reaction of NbF2I3 with HI to form NbFI4 and HF in the gas phase / PBE0-D3(BJ)//ωB97X-D3(BJ) (remark: the same calculation in ωB97M-V missed its lab check on transition metals' reaction enthalpies) / ΔH of reaction at 298 K: 32.1 kJ/mol
gas-phase reaction MoH2Cp2 + Si(OCH3)(OSiH3)3 → MoH(CH3O)Cp2 + SiH(OSiH3)3, second reactant: a molecular model of a methoxy group; surface modeled: silica / PW6B95-D3(BJ)//ωB97X-D3(BJ) (remark: not checked against measurements) / ΔH of reaction at 298 K: 132.2 kJ/mol
gas-phase oxidative addition of HF to Rh(Me-amd)(CO) to give RhH(Me-amd)F(CO), Me-amd: N,N'-dimethylacetamidinate / r²SCAN-D4//ωB97X-D3(BJ) (remark: the same calculation in ωB97M-V missed its lab check on transition metals' reaction enthalpies) / ΔH of reaction at 298 K: -90.4 kJ/mol
gas-phase oxidative addition Mo(EtCp)2 + HCl → MoH(EtCp)2Cl / ωB97M-V//ωB97X-D3(BJ) (remark: this method missed its lab check on transition metals' reaction enthalpies) / ΔH of reaction at 298 K: -160.3 kJ/mol / ΔG_rxn (100 °C, 1 bar): -97.1 kJ/mol / ΔG_rxn (200 °C, 1 bar): -80.0 kJ/mol / ΔG_rxn (300 °C, 1 bar): -63.0 kJ/mol / ΔG_rxn (400 °C, 1 bar): -46.0 kJ/mol
gas-phase protolysis Cu(P(CH3)3)(acac) + HCl → Cu(P(CH3)3)Cl + Hacac, Hacac: acetylacetone (enol), acac: acetylacetonate / ωB97M-V//ωB97X-D3(BJ) (remark: this method missed its lab check on transition metals' reaction enthalpies) / ΔH of reaction at 298 K: -47.9 kJ/mol / ΔG_rxn (100 °C, 1 bar): -54.9 kJ/mol / ΔG_rxn (200 °C, 1 bar): -57.2 kJ/mol / ΔG_rxn (300 °C, 1 bar): -59.3 kJ/mol / ΔG_rxn (400 °C, 1 bar): -61.4 kJ/mol
reaction of Sc(NH2)2Cl with NH3 to form Sc(NH2)3 and HCl in the gas phase / PW6B95-D3(BJ)//ωB97X-D3(BJ) (remark: the same calculation in ωB97M-V missed its lab check on transition metals' reaction enthalpies) / ΔH of reaction at 298 K: 125.0 kJ/mol
reaction of SiHF2N(CH3)2 with HF to form SiF3N(CH3)2 and H2 in the gas phase / CCSD(T)//ωB97X-D3(BJ) / ΔH of reaction at 298 K: -143.5 kJ/mol
the gas-phase protolysis TaH3Br2 + H2 → TaH4Br + HBr / PBE0-D3(BJ)//ωB97X-D3(BJ) (remark: the same calculation in ωB97M-V missed its lab check on transition metals' reaction enthalpies) / ΔH of reaction at 298 K: 195.1 kJ/mol
gas-phase reaction CoCp2 + SiCl(OSiH3)3 → CoCpCl + Si(OSiH3)3(cyclo[CHCHCHCHCH]), second reactant: a molecular model of a chloride; surface modeled: silica / PBE0-D3(BJ)//ωB97X-D3(BJ) (remark: not checked against measurements) / ΔH of reaction at 298 K: 58.3 kJ/mol
gas-phase ligand exchange between SiH2I2 and SnCl4 to form SiHClI2 and SnHCl3 / PBE0-D3(BJ)//ωB97X-D3(BJ) (remark: not checked against measurements) / ΔH of reaction at 298 K: -19.9 kJ/mol
gas-phase ligand exchange between WO2(CH3)Cl and Al(CH3)3 to form WO2(CH3)2 and Al(CH3)2Cl / CCSD(T)//ωB97X-D3(BJ) (remark: not checked against measurements) / ΔH of reaction at 298 K: -33.5 kJ/mol
gas-phase ligand exchange MoO2(acac)2 + AlCl3 → MoO2(acac)Cl + Al(acac)Cl2, acac: acetylacetonate / ωB97M-V//ωB97X-D3(BJ) (remark: not checked against measurements) / ΔH of reaction at 298 K: -120.0 kJ/mol / ΔG_rxn (100 °C, 1 bar): -125.9 kJ/mol / ΔG_rxn (200 °C, 1 bar): -127.3 kJ/mol / ΔG_rxn (300 °C, 1 bar): -128.7 kJ/mol / ΔG_rxn (400 °C, 1 bar): -130.1 kJ/mol